DFT results

| Crystal | Space group | System | Method | d_min(P–Al), q = 0 [Å] | off-center displacement of P (charge state 0) [Å] |
|---|---|---|---|---|---|
| ordered AlSb0.125As0.875 | F-43m | P at the Sb position, atomically ordered alloy | DD-RSH-CAM | 2.38 | 0.00 |